Relaxed structures from a DFT study of N on Si's site at the C core of the basal 90° Shockley partial in SiC (P63mc)

They can include metastable forms and reference structures, such as a clean host or a free molecule. Learned potentials proposed many of the starting structures, and made any amorphous part.

The defect in the dipole's cell (C448NSi447, charge +1), relaxed in r2SCAN:
896
Lattice="19.5527 -20.1928 -1.5565 17.7566 20.1928 1.5522 0 0 12.3107" pbc="T T T"
C 8.891 -5.494 -0.066
C 17.582 -17.965 -0.014
Si 19.372 -17.342 -0.009
C 19.457 -15.449 -0.009
Si 15.939 -14.795 -0.011
Si 21.244 -14.824 -0.009
C 15.97 -12.904 -0.011
C 21.285 -12.923 -0.01
Si 14.206 -12.275 -0.012
Si 19.512 -12.288 -0.01
Si 24.856 -12.317 -0.015
C 14.204 -10.4 -0.013
C 19.521 -10.396 -0.011
C 24.868 -10.405 -0.011
Si 12.429 -9.791 -0.015
Si 17.742 -9.765 -0.011
Si 23.085 -9.759 -0.01
Si 28.434 -9.766 -0.013
C 12.41 -7.914 -0.021
C 17.719 -7.871 -0.011
C 23.076 -7.847 -0.009
C 28.443 -7.836 -0.007
Si 8.883 -7.35 -0.037
Si 14.169 -7.282 -0.011
Si 19.489 -7.241 -0.009
Si 24.858 -7.201 -0.007
Si 30.235 -7.208 -0.016
C 14.124 -5.4 -0.006
C 19.432 -5.35 -0.008
C 24.828 -5.288 -0.003
C 30.261 -5.291 -0.02
Si 10.646 -4.893 -0.02
Si 5.416 -4.802 -0.022
Si 15.869 -4.746 -0.006
Si 21.199 -4.706 -0.009
Si 32.082 -4.69 -0.011
Si 26.618 -4.62 0.032
C 10.656 -3.058 -0.015
C 5.509 -2.91 -0.017
C 15.755 -2.85 0.003
C 21.079 -2.81 -0.011
C 32.165 -2.784 -0.017
Si 13.968 -2.251 0.005
Si 3.799 -2.236 0.009
Si 19.259 -2.196 -0.005
Si 24.639 -2.116 0.012
Si 30.376 -2.108 -0.029
C 13.686 -0.362 0.036
C 19.041 -0.311 -0.003
C 36.017 -0.303 -0.006
C 26.562 -2.685 0.092
C 4.072 -0.347 0.069
Si 5.953 0.238 0.121
Si 11.872 0.251 0.097
Si 27.168 0.537 0.371
C 8.101 -2.987 1.359
Si 25.075 0.535 1.404
C 20.236 -17.98 1.533
C 22.123 -15.467 1.532
C 16.808 -15.432 1.527
Si 23.921 -14.853 1.527
Si 18.585 -14.808 1.528
C 13.326 -12.881 1.528
C 18.624 -12.912 1.528
C 23.956 -12.944 1.525
Si 16.857 -12.281 1.527
Si 22.179 -12.297 1.528
C 11.549 -10.408 1.525
C 16.86 -10.397 1.527
C 22.192 -10.396 1.529
C 27.541 -10.416 1.525
Si 9.772 -9.806 1.522
Si 15.084 -9.776 1.526
Si 20.409 -9.762 1.529
Si 25.761 -9.758 1.527
C 9.764 -7.938 1.509
C 15.061 -7.891 1.525
C 20.39 -7.862 1.529
C 25.762 -7.836 1.531
Si 11.529 -7.328 1.524
Si 16.823 -7.255 1.528
Si 22.167 -7.227 1.53
Si 27.549 -7.19 1.536
C 11.504 -5.463 1.528
C 6.269 -5.44 1.511
C 16.767 -5.368 1.53
C 22.116 -5.331 1.531
C 27.557 -5.27 1.547
Si 8.039 -4.857 1.453
Si 13.227 -4.778 1.528
Si 18.523 -4.725 1.531
Si 23.89 -4.677 1.534
Si 29.385 -4.657 1.533
C 2.897 -2.868 1.537
C 13.127 -2.865 1.54
C 18.401 -2.83 1.533
C 23.771 -2.782 1.535
C 29.455 -2.76 1.533
Si 6.401 -2.322 1.524
Si 11.332 -2.291 1.526
Si 16.598 -2.214 1.54
Si 21.934 -2.174 1.532
Si 33.119 -2.174 1.527
C 1.356 -0.316 1.55
C 21.684 -0.292 1.529
C 33.364 -0.281 1.5
N 9.371 0.288 1.536
Si 19.885 0.33 1.539
Si 35.165 0.336 1.524
Si 29.926 0.394 1.524
C 9.037 1.906 1.493
C 14.372 2.18 1.55
C 19.721 2.222 1.541
Si 10.769 2.718 1.536
Si 16.151 2.824 1.545
Si 21.467 2.866 1.539
Si 31.858 2.894 1.544
C 10.678 4.624 1.536
C 5.254 4.689 1.541
C 16.065 4.712 1.543
C 21.395 4.751 1.544
C 31.921 4.78 1.543
Si 7.063 5.286 1.519
Si 12.467 5.304 1.542
Si 17.838 5.357 1.542
Si 28.426 5.458 1.548
C 7.082 7.211 1.532
C 12.44 7.215 1.543
C 17.798 7.252 1.543
C 23.119 7.285 1.546
C 28.426 7.324 1.542
Si 10.655 7.848 1.541
Si 16.014 7.871 1.543
Si 21.342 7.89 1.544
Si 26.651 7.917 1.547
C 10.658 9.765 1.544
C 16.008 9.765 1.544
C 21.331 9.769 1.542
C 26.644 9.78 1.537
Si 14.23 10.402 1.545
Si 19.56 10.399 1.543
Si 24.868 10.386 1.538
C 14.253 12.308 1.547
C 19.576 12.29 1.543
C 24.868 12.257 1.532
Si 16.042 12.93 1.546
Si 21.351 12.903 1.54
C 16.099 14.824 1.548
C 21.398 14.787 1.541
Si 17.895 15.45 1.548
Si 27.661 -2.093 1.607
C 10.876 -0.3 1.613
C 16.357 -0.328 1.552
Si 3.163 0.303 1.564
Si 14.53 0.291 1.578
C 3.362 2.193 1.553
C 30.083 2.288 1.558
C 24.909 2.387 1.551
Si 5.187 2.793 1.552
Si 26.661 2.991 1.602
C 26.664 4.848 1.573
Si 23.146 5.405 1.55
C 18.01 17.347 1.554
Si 16.26 17.995 1.551
C 28.155 -0.24 1.737
C 6.83 -0.474 1.75
C 8.383 -0.392 2.425
Si 8.843 -2.318 2.895
Si 8.882 -7.335 3.042
C 8.881 -5.468 3.014
Si 10.621 -4.834 3.05
Si 24.679 -2.12 3.044
C 24.404 -0.237 3
C 30.821 -0.249 3.014
Si 22.549 0.36 3.048
Si 7.941 2.692 3.019
C 7.965 4.617 3.033
C 17.578 -17.964 3.066
Si 19.369 -17.341 3.069
C 19.455 -15.448 3.068
Si 15.95 -14.782 3.067
Si 21.242 -14.823 3.069
C 15.977 -12.897 3.067
C 21.284 -12.922 3.067
Si 14.208 -12.277 3.068
Si 19.511 -12.288 3.068
Si 24.856 -12.315 3.062
C 14.206 -10.403 3.066
C 19.52 -10.396 3.068
C 24.868 -10.404 3.066
Si 12.432 -9.795 3.063
Si 17.742 -9.767 3.067
Si 23.085 -9.758 3.067
Si 28.433 -9.763 3.067
C 12.417 -7.924 3.057
C 17.718 -7.873 3.066
C 23.076 -7.847 3.069
C 28.442 -7.835 3.076
Si 14.171 -7.281 3.06
Si 19.488 -7.242 3.068
Si 24.859 -7.201 3.069
Si 30.235 -7.207 3.076
C 14.126 -5.398 3.059
C 19.431 -5.351 3.069
C 24.83 -5.291 3.07
C 30.263 -5.291 3.084
Si 5.415 -4.806 3.057
Si 15.869 -4.743 3.068
Si 21.197 -4.708 3.069
Si 32.089 -4.697 3.074
Si 26.621 -4.622 3.076
C 5.511 -2.923 3.059
C 10.581 -2.936 3.064
C 15.753 -2.848 3.073
C 21.073 -2.815 3.069
C 32.185 -2.803 3.078
C 26.57 -2.689 3.078
Si 3.794 -2.244 3.073
Si 13.961 -2.243 3.082
Si 19.256 -2.198 3.072
Si 30.413 -2.112 3.07
C 13.638 -0.363 3.12
C 3.999 -0.348 3.1
C 19.03 -0.314 3.068
C 36.007 -0.302 3.074
Si 5.794 0.249 3.135
Si 0.509 0.322 3.091
Si 17.23 0.314 3.079
Si 32.565 0.36 3.052
C 6.075 2.134 3.08
C 11.669 2.13 3.108
C 17.065 2.206 3.08
C 22.351 2.247 3.08
C 32.712 2.255 3.076
C 27.526 2.377 3.148
Si 2.49 2.831 3.094
Si 13.458 2.789 3.097
Si 18.823 2.845 3.078
Si 24.069 2.93 3.101
Si 34.487 2.871 3.076
Si 29.277 2.999 3.093
C 13.377 4.681 3.084
C 18.739 4.731 3.08
C 24.029 4.802 3.1
C 29.3 4.852 3.082
Si 9.762 5.269 3.072
Si 15.159 5.338 3.083
Si 20.5 5.375 3.082
Si 25.782 5.446 3.106
Si 31.07 5.436 3.082
C 9.76 7.197 3.078
C 15.122 7.239 3.082
C 20.463 7.265 3.082
C 25.769 7.313 3.09
Si 7.98 7.856 3.073
Si 13.333 7.859 3.083
Si 18.684 7.88 3.081
Si 23.994 7.906 3.085
Si 29.31 7.919 3.081
C 13.332 9.764 3.083
C 18.674 9.767 3.081
C 23.985 9.774 3.078
Si 11.554 10.417 3.083
Si 16.9 10.401 3.082
Si 22.214 10.395 3.079
C 11.569 12.34 3.086
C 16.922 12.299 3.084
C 22.222 12.278 3.078
Si 18.702 12.92 3.083
Si 23.995 12.877 3.071
Si 13.368 12.951 3.084
C 18.758 14.81 3.085
C 13.414 14.851 3.085
Si 20.543 15.43 3.082
Si 15.224 15.467 3.086
C 15.332 17.366 3.087
Si 18.917 17.98 3.092
Si 11.755 0.244 3.207
Si 27.874 0.564 3.443
Si 8.352 0.243 4.327
Si 8.025 -4.852 4.545
C 8.068 -2.975 4.477
Si 29.97 0.539 4.472
C 8.806 2.092 4.545
C 20.235 -17.979 4.607
Si 22.039 -17.36 4.612
C 22.122 -15.466 4.607
C 16.806 -15.434 4.606
Si 18.585 -14.81 4.608
Si 23.92 -14.849 4.603
C 13.322 -12.888 4.606
C 18.624 -12.913 4.607
C 23.956 -12.941 4.602
Si 16.857 -12.281 4.607
Si 22.179 -12.296 4.605
C 11.549 -10.408 4.602
C 16.86 -10.396 4.606
C 22.192 -10.396 4.606
C 27.538 -10.414 4.603
Si 9.773 -9.806 4.596
Si 15.084 -9.774 4.603
Si 20.409 -9.761 4.606
Si 25.76 -9.756 4.606
C 9.765 -7.94 4.58
C 15.06 -7.887 4.601
C 20.392 -7.86 4.607
C 25.76 -7.833 4.609
Si 11.529 -7.324 4.588
Si 16.823 -7.255 4.604
Si 22.169 -7.223 4.607
Si 27.544 -7.181 4.615
C 11.508 -5.456 4.58
C 6.263 -5.45 4.59
C 16.767 -5.368 4.606
C 22.123 -5.326 4.608
C 27.534 -5.246 4.626
Si 13.248 -4.797 4.603
Si 18.523 -4.725 4.608
Si 23.902 -4.67 4.607
Si 29.339 -4.606 4.61
C 2.899 -2.862 4.614
C 13.179 -2.914 4.614
C 18.402 -2.832 4.609
C 23.805 -2.767 4.598
C 29.337 -2.631 4.605
Si 11.42 -2.36 4.631
Si 6.379 -2.291 4.602
Si 16.602 -2.216 4.612
Si 21.945 -2.173 4.601
Si 33.13 -2.175 4.608
C 1.37 -0.316 4.636
C 16.381 -0.33 4.614
C 21.684 -0.293 4.578
C 33.364 -0.282 4.606
Si 14.57 0.29 4.63
Si 19.883 0.329 4.598
Si 35.163 0.337 4.616
Si 25.115 0.387 4.599
C 3.373 2.188 4.636
C 14.396 2.182 4.624
C 19.716 2.221 4.615
C 24.956 2.285 4.632
C 30.141 2.39 4.621
Si 10.687 2.702 4.617
Si 5.201 2.785 4.636
Si 16.162 2.827 4.621
Si 21.46 2.866 4.616
Si 31.892 2.936 4.618
C 10.658 4.624 4.62
C 5.259 4.685 4.622
C 16.071 4.715 4.62
C 21.392 4.752 4.62
C 26.662 4.834 4.649
C 31.941 4.809 4.619
Si 7.065 5.287 4.598
Si 12.456 5.301 4.621
Si 17.841 5.359 4.62
Si 23.14 5.418 4.626
Si 28.425 5.448 4.631
C 7.084 7.213 4.608
C 12.437 7.216 4.621
C 17.8 7.253 4.62
C 23.115 7.293 4.623
C 28.425 7.317 4.622
Si 10.654 7.853 4.617
Si 16.015 7.873 4.62
Si 21.34 7.893 4.621
Si 26.651 7.915 4.625
C 10.658 9.769 4.62
C 16.008 9.766 4.621
C 21.329 9.771 4.618
C 26.644 9.778 4.614
Si 14.231 10.405 4.621
Si 19.559 10.399 4.62
Si 24.869 10.388 4.615
C 14.253 12.311 4.623
C 19.575 12.29 4.621
C 24.869 12.262 4.609
Si 16.042 12.931 4.623
Si 21.35 12.903 4.618
C 16.099 14.826 4.624
C 21.396 14.786 4.617
Si 17.894 15.452 4.624
C 18.009 17.35 4.629
Si 16.256 17.995 4.628
Si 27.378 -2.065 4.674
C 6.613 -0.398 4.677
Si 3.19 0.298 4.659
Si 26.667 2.973 4.675
C 11.011 -0.53 4.845
C 26.89 -0.233 4.798
C 9.489 -0.548 5.524
Si 8.976 -2.38 5.969
C 17.583 -17.965 6.142
Si 19.373 -17.343 6.147
C 19.458 -15.45 6.147
Si 15.94 -14.795 6.145
Si 21.245 -14.824 6.147
C 15.971 -12.904 6.144
C 21.286 -12.923 6.145
Si 14.206 -12.275 6.143
Si 19.513 -12.288 6.145
Si 24.854 -12.312 6.142
C 14.205 -10.4 6.142
C 19.521 -10.396 6.145
C 24.866 -10.402 6.145
Si 12.43 -9.791 6.14
Si 17.743 -9.765 6.144
Si 23.084 -9.757 6.145
Si 28.433 -9.764 6.144
C 12.412 -7.916 6.134
C 17.719 -7.872 6.144
C 23.075 -7.846 6.147
C 28.442 -7.835 6.149
Si 8.882 -7.349 6.115
Si 14.171 -7.284 6.141
Si 19.489 -7.241 6.145
Si 24.858 -7.2 6.148
Si 30.235 -7.207 6.14
C 8.89 -5.495 6.083
C 14.129 -5.405 6.144
C 19.433 -5.35 6.146
C 30.261 -5.29 6.135
Si 10.645 -4.887 6.132
Si 5.41 -4.811 6.128
Si 15.874 -4.748 6.147
Si 21.199 -4.706 6.146
Si 32.083 -4.69 6.144
C 10.652 -3.053 6.144
C 5.495 -2.925 6.126
C 21.08 -2.811 6.143
C 32.166 -2.784 6.139
Si 19.261 -2.198 6.147
Si 30.376 -2.108 6.127
C 19.044 -0.312 6.148
C 24.227 -0.261 6.103
C 36.018 -0.304 6.148
C 30.644 -0.217 6.079
Si 22.483 0.351 6.128
Si 32.499 0.371 6.124
C 11.691 2.124 6.149
Si 7.951 2.733 6.117
C 7.96 4.646 6.14
Si 23.994 12.872 6.149
C 24.828 -5.287 6.153
Si 26.618 -4.619 6.187
C 15.771 -2.856 6.154
C 26.561 -2.685 6.247
Si 13.991 -2.253 6.156
Si 3.792 -2.238 6.16
Si 24.638 -2.116 6.167
C 13.778 -0.364 6.179
C 4.062 -0.345 6.219
Si 11.992 0.234 6.226
Si 0.505 0.322 6.164
Si 17.232 0.312 6.159
C 6.103 2.14 6.19
C 17.065 2.204 6.161
C 22.342 2.246 6.151
C 32.7 2.256 6.155
C 27.513 2.354 6.227
Si 13.469 2.8 6.156
Si 18.824 2.842 6.158
Si 24.063 2.934 6.154
Si 29.268 2.946 6.175
Si 34.483 2.867 6.158
C 13.384 4.69 6.158
C 18.74 4.73 6.159
C 24.026 4.804 6.158
C 29.293 4.82 6.168
Si 9.761 5.289 6.153
Si 15.163 5.342 6.158
Si 20.501 5.374 6.16
Si 25.782 5.443 6.18
Si 31.063 5.425 6.16
C 9.761 7.211 6.157
C 15.125 7.242 6.159
C 20.463 7.264 6.16
C 25.769 7.311 6.166
Si 7.979 7.86 6.152
Si 13.337 7.863 6.158
Si 18.684 7.88 6.159
Si 23.994 7.905 6.162
Si 29.31 7.92 6.159
C 13.335 9.765 6.159
C 18.673 9.767 6.159
C 23.985 9.774 6.155
Si 11.556 10.414 6.16
Si 16.9 10.401 6.16
Si 22.213 10.393 6.157
C 11.575 12.33 6.164
C 16.921 12.299 6.161
C 22.221 12.275 6.155
Si 13.37 12.948 6.164
Si 18.702 12.92 6.16
C 13.42 14.847 6.167
C 18.758 14.811 6.161
Si 20.543 15.432 6.159
Si 15.227 15.466 6.165
C 15.339 17.364 6.168
Si 18.918 17.981 6.17
Si 5.93 0.244 6.268
Si 27.167 0.537 6.526
Si 9.409 0.215 7.346
C 8.071 -3.027 7.508
Si 8.029 -4.877 7.606
Si 25.074 0.534 7.559
C 8.975 2.1 7.586
C 20.237 -17.981 7.69
C 22.124 -15.468 7.689
C 16.808 -15.432 7.683
Si 23.923 -14.854 7.685
Si 18.585 -14.808 7.684
C 13.326 -12.881 7.683
C 18.624 -12.912 7.683
C 23.957 -12.944 7.683
Si 16.857 -12.282 7.682
Si 22.18 -12.297 7.684
C 11.549 -10.408 7.68
C 16.86 -10.397 7.682
C 22.192 -10.397 7.684
C 27.54 -10.416 7.684
Si 9.772 -9.806 7.676
Si 15.085 -9.777 7.681
Si 20.409 -9.762 7.684
Si 25.761 -9.758 7.684
C 9.764 -7.938 7.662
C 15.063 -7.893 7.679
C 20.39 -7.862 7.685
C 25.762 -7.836 7.687
Si 11.53 -7.327 7.677
Si 16.824 -7.257 7.683
Si 22.167 -7.227 7.686
Si 27.549 -7.19 7.692
C 6.258 -5.453 7.666
C 11.51 -5.465 7.678
C 16.771 -5.37 7.685
C 22.116 -5.331 7.687
C 27.556 -5.27 7.703
Si 13.243 -4.79 7.681
Si 18.526 -4.726 7.686
Si 23.89 -4.677 7.689
Si 29.385 -4.657 7.689
C 2.894 -2.87 7.692
C 13.169 -2.896 7.693
C 18.409 -2.832 7.688
C 23.77 -2.782 7.691
C 29.455 -2.76 7.689
Si 6.368 -2.361 7.671
Si 11.401 -2.315 7.676
Si 16.611 -2.216 7.693
Si 21.933 -2.175 7.688
Si 33.12 -2.174 7.682
C 11.152 -0.423 7.742
C 1.351 -0.317 7.704
C 16.387 -0.33 7.71
C 21.682 -0.293 7.685
C 33.365 -0.281 7.655
Si 3.156 0.302 7.719
Si 14.577 0.289 7.73
Si 19.883 0.328 7.695
Si 35.166 0.336 7.679
Si 29.927 0.394 7.679
C 3.359 2.192 7.709
C 14.384 2.18 7.705
C 19.72 2.221 7.697
C 30.083 2.288 7.713
C 24.908 2.387 7.706
Si 5.183 2.796 7.705
Si 10.757 2.768 7.674
Si 16.157 2.825 7.7
Si 21.467 2.866 7.695
Si 31.859 2.894 7.699
C 5.252 4.693 7.698
C 10.692 4.663 7.691
C 16.069 4.714 7.698
C 21.394 4.75 7.7
C 26.664 4.847 7.728
C 31.922 4.78 7.698
Si 7.056 5.306 7.677
Si 12.473 5.322 7.696
Si 17.84 5.358 7.698
Si 23.146 5.405 7.706
Si 28.425 5.458 7.703
C 7.08 7.224 7.691
C 12.446 7.228 7.698
C 17.799 7.252 7.698
C 23.118 7.285 7.701
C 28.425 7.324 7.697
Si 10.657 7.856 7.697
Si 16.015 7.873 7.698
Si 21.342 7.889 7.698
Si 26.651 7.917 7.702
C 10.658 9.771 7.7
C 16.008 9.766 7.699
C 21.33 9.768 7.696
C 26.644 9.78 7.691
Si 14.231 10.403 7.7
Si 19.559 10.398 7.698
Si 24.868 10.386 7.693
C 14.253 12.309 7.702
C 19.574 12.289 7.698
C 24.867 12.256 7.686
Si 16.042 12.93 7.701
Si 21.348 12.9 7.695
C 16.099 14.825 7.703
C 21.393 14.783 7.694
Si 17.895 15.45 7.702
C 18.011 17.347 7.707
Si 16.26 17.994 7.706
Si 27.66 -2.093 7.763
Si 26.661 2.991 7.757
C 6.733 -0.524 7.893
C 28.155 -0.24 7.892
C 8.246 -0.521 8.571
Si 8.809 -2.353 9.047
Si 7.944 2.715 9.141
C 17.578 -17.964 9.221
Si 19.369 -17.341 9.226
C 19.455 -15.449 9.224
Si 15.95 -14.782 9.223
Si 21.242 -14.823 9.225
C 15.977 -12.897 9.223
C 21.284 -12.922 9.223
Si 14.209 -12.277 9.223
Si 19.511 -12.288 9.223
Si 24.859 -12.321 9.22
C 14.207 -10.403 9.221
C 19.52 -10.396 9.223
C 24.87 -10.407 9.222
Si 12.432 -9.795 9.218
Si 17.742 -9.767 9.222
Si 23.086 -9.76 9.223
Si 28.433 -9.765 9.224
C 12.417 -7.925 9.212
C 17.718 -7.873 9.223
C 23.077 -7.848 9.224
C 28.442 -7.835 9.231
Si 8.882 -7.341 9.196
Si 14.174 -7.287 9.216
Si 19.488 -7.242 9.224
Si 24.859 -7.202 9.225
Si 30.235 -7.207 9.233
C 8.879 -5.477 9.169
C 14.134 -5.408 9.215
C 19.431 -5.351 9.226
C 24.83 -5.291 9.225
C 30.263 -5.291 9.24
Si 5.41 -4.817 9.215
Si 10.619 -4.839 9.195
Si 15.875 -4.747 9.223
Si 21.197 -4.708 9.226
Si 32.089 -4.698 9.23
Si 26.621 -4.622 9.232
C 5.5 -2.938 9.223
C 10.579 -2.942 9.202
C 15.77 -2.852 9.23
C 21.073 -2.815 9.227
C 32.185 -2.803 9.234
C 26.569 -2.689 9.234
Si 3.786 -2.249 9.233
Si 13.986 -2.249 9.231
Si 19.257 -2.199 9.23
Si 24.679 -2.12 9.2
Si 30.413 -2.112 9.225
C 19.031 -0.315 9.231
C 36.007 -0.302 9.23
C 24.404 -0.237 9.156
C 30.821 -0.249 9.17
Si 0.509 0.321 9.248
Si 17.233 0.312 9.245
Si 22.547 0.36 9.204
Si 32.565 0.36 9.207
C 6.076 2.124 9.228
C 11.67 2.126 9.239
C 17.066 2.205 9.238
C 22.351 2.247 9.236
C 32.712 2.255 9.232
Si 13.461 2.792 9.243
Si 18.824 2.844 9.234
Si 34.487 2.87 9.232
Si 29.277 2.999 9.248
C 7.961 4.629 9.196
C 13.38 4.685 9.237
C 18.739 4.731 9.236
C 29.3 4.852 9.238
Si 9.763 5.28 9.225
Si 15.161 5.34 9.238
Si 20.5 5.375 9.237
Si 31.07 5.436 9.237
C 9.76 7.204 9.234
C 15.123 7.24 9.238
C 20.463 7.264 9.237
C 25.769 7.313 9.245
Si 7.98 7.855 9.234
Si 13.335 7.862 9.239
Si 18.684 7.88 9.237
Si 23.994 7.905 9.24
Si 29.31 7.919 9.237
C 13.333 9.767 9.24
C 18.673 9.767 9.237
C 23.984 9.773 9.233
Si 11.554 10.418 9.24
Si 16.9 10.4 9.238
Si 22.212 10.392 9.235
C 11.569 12.341 9.242
C 16.921 12.298 9.239
C 22.218 12.273 9.233
Si 18.701 12.919 9.238
Si 23.99 12.869 9.225
Si 13.368 12.951 9.24
C 18.757 14.809 9.24
C 13.414 14.851 9.241
Si 20.541 15.428 9.236
Si 15.225 15.467 9.242
C 15.333 17.366 9.243
Si 18.915 17.979 9.247
C 3.976 -0.351 9.264
C 13.702 -0.364 9.284
Si 5.761 0.235 9.292
Si 11.858 0.236 9.3
C 27.526 2.377 9.303
Si 2.49 2.829 9.251
Si 24.069 2.93 9.256
C 24.029 4.802 9.255
Si 25.782 5.446 9.262
Si 27.875 0.564 9.599
Si 8.32 0.221 10.357
C 8.062 -2.998 10.641
Si 29.97 0.54 10.628
C 9.765 -7.94 10.737
Si 11.528 -7.325 10.742
C 6.262 -5.453 10.749
C 11.508 -5.455 10.734
Si 8.026 -4.867 10.706
C 21.685 -0.293 10.735
C 8.813 2.05 10.679
Si 10.688 2.691 10.749
C 20.236 -17.979 10.763
C 22.122 -15.466 10.762
C 16.806 -15.434 10.762
Si 23.921 -14.854 10.759
Si 18.584 -14.81 10.763
C 13.322 -12.888 10.762
C 18.624 -12.913 10.762
C 23.955 -12.945 10.758
Si 16.857 -12.281 10.762
Si 22.179 -12.297 10.761
C 11.549 -10.408 10.757
C 16.859 -10.396 10.762
C 22.192 -10.397 10.762
C 27.54 -10.419 10.759
Si 9.773 -9.807 10.752
Si 15.084 -9.774 10.76
Si 20.41 -9.762 10.762
Si 25.762 -9.759 10.761
C 15.06 -7.888 10.76
C 20.392 -7.86 10.763
C 25.761 -7.835 10.765
Si 16.823 -7.255 10.762
Si 22.17 -7.224 10.763
Si 27.544 -7.181 10.77
C 16.766 -5.368 10.765
C 22.123 -5.326 10.764
C 27.534 -5.246 10.782
Si 13.255 -4.809 10.754
Si 18.523 -4.725 10.766
Si 23.902 -4.67 10.763
Si 29.339 -4.606 10.765
C 2.9 -2.864 10.776
C 13.197 -2.927 10.761
C 18.401 -2.832 10.77
C 23.805 -2.767 10.754
C 29.337 -2.632 10.761
Si 11.442 -2.418 10.772
Si 6.379 -2.297 10.756
Si 16.601 -2.216 10.774
Si 21.945 -2.172 10.758
Si 33.13 -2.175 10.764
Si 27.378 -2.065 10.829
C 6.614 -0.405 10.834
C 1.367 -0.317 10.797
C 16.375 -0.33 10.788
C 33.364 -0.282 10.762
Si 3.185 0.297 10.823
Si 14.562 0.292 10.802
Si 19.884 0.329 10.758
Si 35.163 0.337 10.772
Si 25.115 0.387 10.755
C 3.375 2.186 10.793
C 14.393 2.181 10.779
C 19.716 2.221 10.772
C 24.956 2.285 10.787
C 30.141 2.39 10.776
Si 5.207 2.776 10.79
Si 16.161 2.826 10.776
Si 21.46 2.866 10.772
Si 31.892 2.936 10.773
Si 26.667 2.973 10.831
C 10.658 4.614 10.767
C 5.263 4.676 10.78
C 16.07 4.714 10.776
C 21.392 4.752 10.776
C 26.662 4.834 10.804
C 31.941 4.809 10.774
Si 7.073 5.264 10.764
Si 12.455 5.297 10.772
Si 17.841 5.358 10.776
Si 23.14 5.418 10.782
Si 28.425 5.448 10.786
C 7.087 7.199 10.773
C 12.437 7.213 10.775
C 17.799 7.252 10.776
C 23.115 7.293 10.779
C 28.426 7.317 10.778
Si 10.653 7.85 10.775
Si 16.015 7.872 10.776
Si 21.34 7.892 10.776
Si 26.651 7.915 10.781
C 10.658 9.767 10.778
C 16.008 9.766 10.777
C 21.329 9.77 10.774
C 26.644 9.778 10.769
Si 14.231 10.404 10.778
Si 19.558 10.398 10.776
Si 24.869 10.386 10.771
C 14.253 12.311 10.779
C 19.573 12.288 10.776
C 24.867 12.259 10.764
Si 16.042 12.931 10.779
Si 21.347 12.899 10.773
C 16.099 14.825 10.78
C 21.392 14.781 10.774
Si 17.895 15.452 10.78
C 18.01 17.35 10.786
Si 16.257 17.995 10.784
C 10.999 -0.571 10.903
C 26.891 -0.233 10.953
C 9.596 -0.708 11.276
Si 8.993 -2.372 12.107
C 30.644 -0.217 12.234
C 24.228 -0.261 12.259
Si 0.504 0.323 12.323
Si 17.226 0.314 12.322
Si 22.485 0.351 12.284
Si 32.498 0.371 12.28
C 6.108 2.123 12.348
C 11.681 2.119 12.286
C 17.063 2.205 12.318
C 22.343 2.247 12.307
C 32.7 2.257 12.31
Si 7.968 2.629 12.278
Si 2.488 2.833 12.325
Si 13.466 2.794 12.305
Si 18.823 2.842 12.314
Si 24.064 2.934 12.31
Si 29.268 2.947 12.331
Si 34.482 2.868 12.314
C 7.981 4.581 12.313
C 13.378 4.682 12.312
C 18.739 4.73 12.315
C 24.027 4.804 12.314
C 29.293 4.82 12.324
Si 9.764 5.263 12.308
Si 15.16 5.339 12.313
Si 20.501 5.374 12.316
Si 25.782 5.443 12.336
Si 31.063 5.425 12.315
C 9.761 7.193 12.313
C 15.123 7.238 12.314
C 20.463 7.264 12.316
C 25.769 7.312 12.322
Si 7.981 7.853 12.31
Si 13.334 7.857 12.314
Si 18.684 7.88 12.315
Si 23.994 7.905 12.317
Si 29.31 7.92 12.314
C 13.334 9.761 12.316
C 18.673 9.767 12.315
C 23.985 9.773 12.311
Si 11.556 10.412 12.316
Si 16.9 10.4 12.316
Si 22.213 10.393 12.312
C 11.575 12.329 12.32
C 16.921 12.299 12.317
C 22.22 12.274 12.311
Si 13.37 12.948 12.32
Si 18.702 12.92 12.316
Si 23.993 12.869 12.305
C 13.419 14.847 12.323
C 18.758 14.811 12.318
Si 20.543 15.431 12.316
Si 15.227 15.466 12.321
C 15.339 17.364 12.324
Si 18.918 17.98 12.329
C 27.513 2.354 12.382
